Task: estimate the r²SCAN result for Ti2IrPd intermetallic (P4/mmm).
Answer: density of states at the Fermi level with spin-orbit coupling 0.86 per eV per atom

Task: estimate the r²SCAN result for La3Pt3Ga8 intermetallic (C2/m).
Answer: density of states at the Fermi level with spin-orbit coupling 0.39 per eV per atom

Task: estimate the r²SCAN result for Ca4Pd3Au (P4/mmm).
Answer: density of states at the Fermi level with spin-orbit coupling 0.27 per eV per atom

Task: estimate the r2SCAN+U+rVV10 result for TlMgFe2Cl8 (thallium magnesium iron chloride) (P-1).
Answer: density of states at the Fermi level with spin-orbit coupling 0.75 per eV per atom